Computed values

When Si(nPr)(OMe)3 adsorbed on TiN(111), with a full layer of O in the places of the next N (coverage 0.68 per nm², intact) is calculated with rev-vdW-DF2 (remark: an idealized termination; a bond of the surface opens), the shortest bond from adsorbate O to surface Ti is 2.17 Å.